According to DFT-r2SCAN, cubic Laves phase Cr₂Nb (uniaxial [001] strain of -1.6%) has a DOS within ~0.2 eV of E_F of 0.988 states/eV per atom, a ΔE vs. the undeformed cell of 1.391 meV per atom and a uniaxial stress (tension positive) of -2.022 GPa.
At the DFT-PBEsol level, ZrInAl2 (I-4m2) shows an electron-phonon resistivity at 300 K of 11.2 micro-ohm cm.
According to DFT-PBEsol, CCsNO (R3m, rhombohedral) has a m_e* of 0.61 m0.
At the SevenNet-l3i5 (machine-learned potential) level, V4GaSi (P4/mmm) shows an incompressibility of 132 GPa.
According to GW (G0W0@HSE06), B₂F₁₀Li₃Na (C2/m, monoclinic) has a calculated lowest direct band-gap energy E_dir of 12.66 eV.
At the DFT-r2SCAN level, Pb₅Rh₄Sn₃ (P4̄3m, cubic) shows a lattice constant a of 6.526 Å, a crystal density of 10.78 g/cm3, a mean NN distance of 2.803 Å, a minimum first-shell distance around Pb of 2.755 Å and a largest Pb–ligand distance in the first coordination shell of 3.263 Å.
At the DFT-PBEsol level, AgCl₂CsILi (P2₁, monoclinic) shows a volume per atom of 31.4 Å³ per atom.
According to PET-MAD-S 1.6 (machine-learned potential), Al₄AsP₂Sb (Pmm2, orthorhombic) has an incompressibility of 67 GPa.
At the DFT-HSE06 level, Cu₂Ta (P6₃/mmc, hexagonal) shows a lowest zone-center optical phonon frequency (negative if imaginary) of -52.59 cm^-1.
According to DFT-PBEsol, Sc5GaN6 (P2/m) (remark: without LO-TO splitting) has an ω_max(Γ) of 659 cm^-1.
According to DFT (LDA), BaRh2GaAs (I4mm) (+1% biaxial strain in the (100) plane) has a DOS within ~0.2 eV of E_F of 0.307 states/eV per atom, a ΔE vs. the undeformed cell of 1.357 meV per atom and an average of the two in-plane principal stresses (tension taken as positive) of 1.220 GPa.
At the PET-OMat-S (machine-learned potential) level, CrIr₄Ru₂Ti (P4/mmm, tetragonal) shows a Voigt–Reuss–Hill shear modulus of 168.7 GPa, a Hill Young's modulus E_H of 420.2 GPa, a stiffness matrix element C11 of 541.5 GPa, a stiffness matrix element C12 of 82.58 GPa, a stiffness matrix element C13 of 199.2 GPa and a stiffness matrix element C33 of 428.7 GPa.
According to DFT-r2SCAN, Mg₂Y (I4/mmm, tetragonal) has a stiffness matrix element C13 of 38.94 GPa, a stiffness matrix element C33 of 51.17 GPa, a stiffness matrix element C44 of 45.28 GPa, a Poisson's ratio from the Hill-averaged bulk and shear moduli of 0.273, a speed of sound (longitudinal, polycrystalline) of 4.926 km s⁻¹ and a polycrystalline shear wave velocity of 2.753 km s⁻¹.
At the r²SCAN+D3(BJ) level, BaO₆SSe (R3, rhombohedral) (+1.6% (0001) biaxial strain) shows a lowest zone-center optical phonon frequency (negative if imaginary) of 22.11 cm^-1.
At the DFT-HSE06 level, La₄N₂Te₃ (C2/c, monoclinic) shows a crystal density of 6.168 g/cm3, a mean NN distance of 2.652 Å, a lattice constant a of 14.08 Å, a lattice parameter b of 10.74 Å, a lattice parameter c of 6.892 Å and a cell angle beta (conventional cell) of 92.16 degrees.
At the Stillinger-Weber (force field) level, Hg₃S₃SeZn (R3m, rhombohedral) shows a lowest zone-center optical phonon frequency (negative if imaginary) of 37.84 cm^-1.
According to MACE-MPA-0 (machine-learned potential), Al₂GaIn₂N₅ (R3m, rhombohedral) has a formation energy per atom of -0.58 eV per atom.
At the DFT-r2SCAN level, TiCu2Ni2 (I4/mmm) (on the lattice of TiCu2Al2) shows a mean NN distance of 2.569 Å and an average Ni-site bond length (14 nearest neighbors) of 2.717 Å.
According to MACE-MPA-0 (machine-learned potential), Al₃Ir₂Sc (P6/mmm, hexagonal) has a volume per atom of 16.2 Å³ per atom.
At the PBEsol+DMFT level, P₂ScTi (R3̄m, rhombohedral) shows a largest long-lived d-shell local moment in the paramagnetic state of 0.180 μ_B, a maximum equal-time d-shell moment of 1.574 μ_B and a m*/m_band of 1.151.
According to PBE0, GaIn4As3P2 (R3m) (at 3 GPa) has a volume per atom of 25.1 Å³ per atom.
According to DFT-PBEsol, AuGaTe₂ (I4̄2d, tetragonal) (uniaxial [110] strain of +3.6%) has a lattice constant a of 6.323 Å, a lattice parameter c of 11.95 Å, a crystal density of 7.261 g/cm3, a mean NN distance of 2.665 Å, a minimum first-shell distance around Ga of 2.652 Å and a largest Ga–ligand distance in the first coordination shell of 2.674 Å.
Experiment gives unstrained Ga0.2In0.8P (alloy, F-43m) a band gap of 1.54 eV (single crystal, 300 K, direct, absorption). According to N12-SX, GaIn₄P₅ (I4̄, tetragonal) ([100] axis strained by -4.5%, remaining dimensions unchanged) has a calculated energy gap of 1.89 eV.
At the DFT-r2SCAN level, Cu₂LaP₂Sr (P3̄m1, trigonal) (in the SrLaPt₂P₂ lattice) shows an electron-phonon resistivity at 300 K of 77.9 micro-ohm cm.